When MoW2O9 (Cmmm, no. 65) (+3% uniaxial strain along [001]) is calculated with GGA-PBE, the energy relative to the unstrained cell is 20.17 meV/atom and the uniaxial stress, positive in tension is 13.70 GPa. When HfZr3O8 (P-4m2) (-1% uniaxial strain along [001]) is calculated with PET-MAD-S 1.6 (machine-learned potential), the energy relative to the unstrained cell is 1.029 meV/atom and the uniaxial stress, positive in tension is -2.990 GPa. When LiAlW2O8 (P2, no. 3) (-0.75% biaxial strain in the (100) plane) is calculated with GGA-PBE, the energy relative to the unstrained cell is 1.221 meV/atom and the mean in-plane stress, positive in tension is -2.129 GPa. We ran vdW-DF-cx on WSSe (P-6m2, no. 187) (-3% biaxial strain in the (0001) plane, other dimensions held) and found that its energy relative to the unstrained cell is 31.60 meV/atom and its mean in-plane stress, positive in tension is -9.531 GPa. We ran GGA-PBE on face-centered cubic Pt (+2.4% biaxial strain in the (111) plane, other dimensions held) (remark: doubtful: it includes the strain energy of another functional's geometry) and found that its energy relative to the unstrained cell is -31.54 meV/atom. When w-BN (+1% biaxial strain in the (0001) plane) is calculated with PBE+D3(BJ), the energy relative to the unstrained cell is 3.830 meV/atom and the mean in-plane stress, positive in tension is 10.19 GPa. We ran GGA-PBE on RbPb2PBr2 (P-6m2, no. 187) (+2% biaxial strain in the (0001) plane) and found that its energy relative to the unstrained cell is 3.759 meV/atom and its mean in-plane stress, positive in tension is 0.902 GPa. When InCu7O4 (C2/m, no. 12) (-3% biaxial strain in the (100) plane, other dimensions held) is calculated with GGA-PBEsol (remark: doubtful), the energy relative to the unstrained cell is 17.56 meV/atom. We ran GGA-PBEsol on D023 Pd3Tl (+1% biaxial strain in the (110) plane) and found that its energy relative to the unstrained cell is 2.023 meV/atom and its mean in-plane stress, positive in tension is 2.022 GPa. We ran MACE-MPA-0 (machine-learned potential) on calcite CaCO3 (R-3c) (+1.5% shear strain between [1-100] and [0001]) and found that its energy relative to the unstrained cell is 0.287 meV/atom and its shear stress is 0.482 GPa. When RuCo3Si8 (R-3m, no. 166) (+1.2% biaxial strain in the (0001) plane) is calculated with SevenNet-0 (machine-learned potential), the energy relative to the unstrained cell is 1.193 meV/atom and the mean in-plane stress, positive in tension is 1.137 GPa. We ran r²SCAN on CdHgSTe (Pmm2, no. 25) (-1% biaxial strain in the (001) plane) and found that its energy relative to the unstrained cell is 0.903 meV/atom and its mean in-plane stress, positive in tension is -0.439 GPa. We ran EAM (force field) on CoPd3Ni2 (C2/m) (-1.5% uniaxial strain along [001]) and found that its energy relative to the unstrained cell is 1.428 meV/atom and its uniaxial stress, positive in tension is -2.281 GPa. When PdBr2 (C2/c) (+1.2% shear strain between [001] and [010]) is calculated with DFT-LDA, the energy relative to the unstrained cell is 0.074 meV/atom and the shear stress is 0.084 GPa. When Ga3AlP2As2 (Pm, no. 6) (+1.6% biaxial strain in the (001) plane) is calculated with PET-OMAD-S+D3(BJ) (machine-learned potential), the energy relative to the unstrained cell is 5.093 meV/atom and the mean in-plane stress, positive in tension is 2.435 GPa. We ran PET-OMat-S (machine-learned potential) on TaMoCo6 (P-6m2, no. 187) (-2.25% biaxial strain in the (0001) plane, other dimensions held) and found that its energy relative to the unstrained cell is 22.45 meV/atom and its mean in-plane stress, positive in tension is -14.49 GPa.